Computed values

We ran RPBE at r²SCAN's lattice on the sulfur–chlorine complex (S(Si)–Cl(i)) in Si-I (charge 0, Cs symmetry) and found that its mean distance from S to 2 Si neighbours (for the defect's S, 64-site cell, one k-point) is 2.186 Å and its bond length Cl-Si (at the defect, 64-site cell, one k-point) is 2.194 Å.